Ti2ZnN (P63/mmc), (10-10) surface, 7.8 Å film by r2SCAN -> surface energy 2.33 J/m2